First-principles data

transition-state theory on rev-vdW-DF2//r²SCAN+rVV10 run on bare Mo(110), reaction MoO2(acac)2 → C10H13MoO6* + H* (by C-H scission; MoO2(acac)2 = bis(acetylacetonato)dioxomolybdenum) at a full inhibitor layer of (dimethylamino)trimethylsilane (bound by SiMe3(NMe2) → SiC5H14N* + ½ H2; 2.0 per nm²), less one molecule per cell,, 1.54 nm² cell, gas at 10 Pa (remark: not checked against measurements; its electronic state is in doubt; with estimated vibrations) finished: Arrhenius activation energy for reaction from the adsorbed state (250 °C) = 0.18 eV, log10 of the rate constant from the adsorbed state in s⁻¹ at 250 °C = 11.4, decadic logarithm of the reverse reaction rate constant, k in s⁻¹, at 250 °C = 7.2, log10 of the reaction probability at 250 °C = 0.0
transition-state theory on optB88-vdW//r²SCAN+rVV10 run on clean Ru(0001) surface, reaction HfCp(NMe2)3 → C11H22HfN3* + H* (by C-H scission; HfCp(NMe2)3 = (cyclopentadienyl)tris(dimethylamido)hafnium) at a full inhibitor layer of pivalic acid (bound by tBuCOOH → C5H9O2* + ½ H2; 3.8 per nm²), less one molecule per cell,, supercell area 1.57 nm², p_gas = 10 Pa (remark: not checked against measurements; an unconfirmed saddle; the inhibitors move aside, over an unknown barrier; with estimated vibrations) finished: Arrhenius activation energy for reaction from the adsorbed state (250 °C) = 1.03 eV, log10 of the rate constant from the adsorbed state in s⁻¹ at 250 °C = -1.6, decadic logarithm of the reverse reaction rate constant, k in s⁻¹, at 250 °C = 4.8, log10 of the reaction probability at 250 °C = -12.6
transition-state theory on optB88-vdW//r²SCAN+rVV10 run on bare TiN(100) surface, reaction IiPr → C9H15N2* + H* (by C-H scission, on the surface's metal atoms; IiPr = 1,3-diisopropylimidazol-2-ylidene), supercell area 1.16 nm², p_gas = 10 Pa (remark: r2SCAN+rVV10 missed its lab check on sticking probabilities; crowded by its periodic images) finished: Arrhenius activation energy for reaction from the adsorbed state (250 °C) = 1.56 eV, log10 of the rate constant from the adsorbed state in s⁻¹ at 250 °C = -2.8
transition-state theory on optB88-vdW//r²SCAN+rVV10 run on methylated amorphous SiO₂ with 2.8 Si-CH₃/nm² and 1.4 OH/nm² (model of SiOCH), reaction [C5H8O2]H* + RuO4 → [C5H8O2]ORuO2(OH)* at a full inhibitor layer of pivalic acid (bound by tBuCOOH + OH* → C5H9O2* + H2O; 0.7 per nm²), supercell area 1.45 nm², p_gas = 10 Pa (remark: not checked against measurements; one patch of a glass that a learned potential made; the slab may have a lower form; with estimated vibrations) finished: Arrhenius activation energy for reaction from the adsorbed state (250 °C) = 1.16 eV, log10 of the rate constant from the adsorbed state in s⁻¹ at 250 °C = 0.4, decadic logarithm of the reverse reaction rate constant, k in s⁻¹, at 250 °C = -2.2, log10 of the reaction probability at 250 °C = -9.3
transition-state theory on optB88-vdW//r²SCAN+rVV10 run on clean Cu(111) surface, reaction [C6H5S]* + HfCp(NMe2)3 → NMe2* + [C6H5S]Hf(C5H5)(NMe2)2 (HfCp(NMe2)3 = (cyclopentadienyl)tris(dimethylamido)hafnium) at a full inhibitor layer of benzenethiol (bound by PhSH → C6H5S* + ½ H2; 5.4 per nm²), supercell area 1.48 nm², p_gas = 10 Pa (remark: not checked against measurements; a surface atom is drawn up, over an unknown barrier; an inhibitor lifts off the surface, over an unknown barrier; from a constrained structure, not a true saddle; with estimated vibrations) finished: Arrhenius activation energy for reaction from the adsorbed state (250 °C) = 1.32 eV, log10 of the rate constant from the adsorbed state in s⁻¹ at 250 °C = 0.0, decadic logarithm of the reverse reaction rate constant, k in s⁻¹, at 250 °C = 7.3, log10 of the forward rate per site in s⁻¹ at 250 °C, ignoring the reverse reaction = -7.5
transition-state theory on rev-vdW-DF2//r²SCAN+rVV10 run on amorphous Si3N4 with 4.3 NH2 and 4.3 NH per nm², reaction N-H* + HfCp2Cl2 → N-Hf(C5H5)2Cl* + HCl (HfCp2Cl2 = dichlorobis(cyclopentadienyl)hafnium) at a full inhibitor layer of acetylacetone (enol) (bound by Hacac + NH2* → C5H7O2* + NH3; 3.4 per nm²), less one molecule per cell,, 1.16 nm² cell, gas at 10 Pa (remark: not checked against measurements; from a constrained structure, not a true saddle; its edge-sharing tetrahedra may be unusually reactive; one patch of a glass that a learned potential made; the products lie above the transition state; the slab has a lower form; with estimated vibrations) finished: Arrhenius activation energy for reaction from the adsorbed state (250 °C) = 2.74 eV, log10 of the rate constant from the adsorbed state in s⁻¹ at 250 °C = -15.1, log10 of the reaction probability at 250 °C = -25.0
transition-state theory on HSE06-D3(BJ)//r²SCAN+rVV10 run on amorphous Al2O3 with 7.2 OH per nm², reaction O-H* + HfCl4 → O-HfCl3* + HCl at a full inhibitor layer of acetic acid (bound by AcOH + OH* → C2H3O2* + H2O; 5.4 per nm²), less one molecule per cell,, 1.11 nm² cell, gas at 10 Pa (remark: not checked against measurements; one patch of a glass that a learned potential made; the reference layer relaxed to a lower form; the slab has a lower form; with estimated vibrations) finished: Arrhenius activation energy for reaction from the adsorbed state (250 °C) = 1.92 eV, log10 of the rate constant from the adsorbed state in s⁻¹ at 250 °C = -5.4, log10 of the reaction probability at 250 °C = -6.1
transition-state theory on r²SCAN+rVV10 run on clean W(110) surface, reaction HfCpCl3 → C5H4Cl3Hf* + H* (by C-H scission; HfCpCl3 = trichloro(cyclopentadienyl)hafnium) at a full inhibitor layer of bis(dimethylamino)dimethylsilane (bound by SiMe2(NMe2)2 → SiC4H12N* + C2H6N*; 1.3 per nm²), supercell area 1.48 nm², p_gas = 10 Pa (remark: not checked against measurements; the inhibitors move aside, over an unknown barrier; with estimated vibrations) finished: Arrhenius activation energy for reaction from the adsorbed state (250 °C) = 1.34 eV, log10 of the prefactor of the reaction from the adsorbed state in s⁻¹ at 250 °C = 12.2, log10 of the rate constant from the adsorbed state in s⁻¹ at 250 °C = -0.7, decadic logarithm of the reverse reaction rate constant, k in s⁻¹, at 250 °C = 4.0, log10 of the reaction probability at 250 °C = -14.0